First-principles data

B2GP-PLYP-D3(BJ)//ωB97X-D3(BJ) predicts that the gas-phase dissociative electron attachment e⁻ + BEt3 → BEt2⁻ + C2H5 (remark: not checked against measurements) has a thermodynamic threshold energy at 0 K of 3.97 eV. ωB97M-V//ωB97X-D3(BJ) gives the gas-phase dissociative electron attachment e⁻ + SiMe3(OMe) → SiMe2(OMe) + CH3⁻ (remark: not checked against measurements) a thermodynamic threshold energy at 0 K of 4.01 eV. ωB97M-V//ωB97X-D3(BJ) gives the process e⁻ + WCl(NH2) → WCl + NH2⁻ (dissociative attachment, gas phase) (remark: not checked against measurements; a ground state's spin is unsure) a thermodynamic threshold energy at 0 K of 3.52 eV. PBE0-D3(BJ)//ωB97X-D3(BJ) gives the gas-phase dissociative ionization e⁻ + Ir(OMe) → Ir⁺ + OCH3 + 2 e⁻ (remark: not checked against measurements; a ground state's spin is unsure) a thermodynamic threshold energy at 0 K of 11.53 eV. PBE0-D3(BJ)//ωB97X-D3(BJ) gives the gas-phase ion-pair dissociation e⁻ + GaCl2(NH3) → GaCl(NH3)⁺ + Cl⁻ + e⁻ (remark: not checked against measurements) a thermodynamic threshold energy at 0 K of 7.11 eV. ωB97M-V//ωB97X-D3(BJ) gives the gas-phase dissociative electron attachment e⁻ + MgCl(NEt2) → Mg(NEt2) + Cl⁻ (remark: not checked against measurements) a thermodynamic threshold energy at 0 K of 1.43 eV. r2SCAN-D4//ωB97X-D3(BJ) predicts that the gas-phase ion-pair formation e⁻ + BH2(NMe2) → BH2⁺ + NMe2⁻ + e⁻ (remark: not checked against measurements) has a thermodynamic threshold energy at 0 K of 13.47 eV. PBE0-D3(BJ)//ωB97X-D3(BJ) gives the gas-phase dissociative ionization e⁻ + BuPO3H2 → CH3CH2CH2CH2PO2OH + H⁺ + 2 e⁻ (parent molecule: butylphosphonic acid) (remark: not checked against measurements) a thermodynamic threshold energy at 0 K of 18.23 eV.